* Bi1 Pd2 Te3 (space group P-3m1, #164): r2SCAN+rVV10 single-crystal elastic constant C11 98.0 GPa, single-crystal elastic constant C12 47.2 GPa, single-crystal elastic constant C13 49.1 GPa, single-crystal elastic constant C33 74.2 GPa, single-crystal elastic constant C44 34.9 GPa, single-crystal elastic constant C14 16.3 GPa
* H1 O4 P1 Sn1 (space group P2_1/c, #14): r2SCAN+rVV10 single-crystal elastic constant C46 1.4 GPa
* Ag1 Zr4 (space group I4/mmm, #139): r²SCAN single-crystal elastic constant C11 160 GPa, single-crystal elastic constant C12 46.4 GPa, single-crystal elastic constant C13 85.4 GPa, single-crystal elastic constant C33 129 GPa, single-crystal elastic constant C44 57.9 GPa, single-crystal elastic constant C66 28.3 GPa
* Al1 Au1 V6 (space group Pm-3, #200): r²SCAN single-crystal elastic constant C11 271 GPa, single-crystal elastic constant C12 76.4 GPa, single-crystal elastic constant C44 66.0 GPa
* Cu1 Mg1 Ni1 Zr1 (space group F-43m, #216): r²SCAN single-crystal elastic constant C11 169 GPa, single-crystal elastic constant C12 93.7 GPa, single-crystal elastic constant C44 54.3 GPa
* Cu1 Nd1 Se2 (space group P2_1/c, #14): r²SCAN single-crystal elastic constant C46 -3.8 GPa
* Sc3 Se2 Te2 (space group C2/m, #12): r2SCAN+rVV10 single-crystal elastic constant C11 84.7 GPa, single-crystal elastic constant C12 37.8 GPa, single-crystal elastic constant C13 31.9 GPa, single-crystal elastic constant C22 103 GPa, single-crystal elastic constant C23 22.0 GPa, single-crystal elastic constant C33 97.7 GPa
* P1 Ta1 Zr1 (space group Pnma, #62): r²SCAN single-crystal elastic constant C44 134 GPa, single-crystal elastic constant C55 91.7 GPa, single-crystal elastic constant C66 147 GPa
* Cu1 Gd2 Rb1 Se4 (space group Cmcm, #63): r2SCAN+rVV10 single-crystal elastic constant C11 101 GPa, single-crystal elastic constant C12 34.1 GPa, single-crystal elastic constant C13 24.6 GPa, single-crystal elastic constant C22 73.0 GPa, single-crystal elastic constant C23 37.1 GPa, single-crystal elastic constant C33 89.7 GPa
* K2 O3 Te1 (space group P-3, #147): r²SCAN single-crystal elastic constant C15 -2.0 GPa
* La3PtIn (space group C2/m): r²SCAN single-crystal elastic constant C46 4.6 GPa
* Ge4 K2 O7 (space group P-3m1, #164): r²SCAN single-crystal elastic constant C11 163 GPa, single-crystal elastic constant C12 60.3 GPa, single-crystal elastic constant C13 20.1 GPa, single-crystal elastic constant C33 63.0 GPa, single-crystal elastic constant C44 17.6 GPa, single-crystal elastic constant C14 -0.8 GPa
* Ba2 P1 Pt6 Sn1 (space group C2/m, #12): r²SCAN single-crystal elastic constant C44 49.1 GPa, single-crystal elastic constant C55 24.0 GPa, single-crystal elastic constant C66 43.2 GPa, single-crystal elastic constant C15 4.9 GPa, single-crystal elastic constant C25 -15.1 GPa, single-crystal elastic constant C35 9.7 GPa
* In3 La2 Rh2 (space group C2/m, #12): r²SCAN single-crystal elastic constant C46 -7.1 GPa
* Ca1 Ge2 O10 Sr1 Ti2 (space group P2_1, #4): r²SCAN single-crystal elastic constant C46 30.1 GPa
* CrTi5N6 (space group C2/m): r²SCAN single-crystal elastic constant C11 550 GPa, single-crystal elastic constant C12 146 GPa, single-crystal elastic constant C13 171 GPa, single-crystal elastic constant C22 547 GPa, single-crystal elastic constant C23 176 GPa, single-crystal elastic constant C33 522 GPa
* CsLa2AgS4 (space group Cmcm): r2SCAN+rVV10 single-crystal elastic constant C11 93.0 GPa, single-crystal elastic constant C12 35.0 GPa, single-crystal elastic constant C13 27.6 GPa, single-crystal elastic constant C22 69.7 GPa, single-crystal elastic constant C23 37.8 GPa, single-crystal elastic constant C33 80.5 GPa
* Ba3 Ga2 (space group Cmmm, #65): r²SCAN single-crystal elastic constant C11 40.5 GPa, single-crystal elastic constant C12 9.5 GPa, single-crystal elastic constant C13 5.6 GPa, single-crystal elastic constant C22 23.0 GPa, single-crystal elastic constant C23 16.8 GPa, single-crystal elastic constant C33 32.9 GPa
* Sc2PdGa (space group P4/mmm): r²SCAN single-crystal elastic constant C11 143 GPa, single-crystal elastic constant C12 84.7 GPa, single-crystal elastic constant C13 79.9 GPa, single-crystal elastic constant C33 132 GPa, single-crystal elastic constant C44 57.1 GPa, single-crystal elastic constant C66 60.1 GPa
* C8H18ClLiN2O4 (space group Fdd2, #43): r2SCAN+rVV10 single-crystal elastic constant C44 3.3 GPa, single-crystal elastic constant C55 15.4 GPa, single-crystal elastic constant C66 8.3 GPa
* β-K2CO3: r²SCAN (remark: elastically unstable) single-crystal elastic constant C44 -0.5 GPa, single-crystal elastic constant C55 18.6 GPa, single-crystal elastic constant C66 26.5 GPa, single-crystal elastic constant C15 -17.4 GPa, single-crystal elastic constant C25 -2.8 GPa, single-crystal elastic constant C35 -3.9 GPa
* Au4 Cu2 Sr3 (space group C2/m, #12): r²SCAN single-crystal elastic constant C44 23.1 GPa, single-crystal elastic constant C55 23.4 GPa, single-crystal elastic constant C66 23.4 GPa, single-crystal elastic constant C15 -11.6 GPa, single-crystal elastic constant C25 -14.9 GPa, single-crystal elastic constant C35 -11.6 GPa
* Ca1 Cu1 Ge3 La1 (space group Fmmm, #69): r²SCAN single-crystal elastic constant C44 37.5 GPa, single-crystal elastic constant C55 52.1 GPa, single-crystal elastic constant C66 48.7 GPa
* Ni1 Rh1 Sr6 (space group C2/m, #12): r2SCAN+rVV10 single-crystal elastic constant C46 -0.3 GPa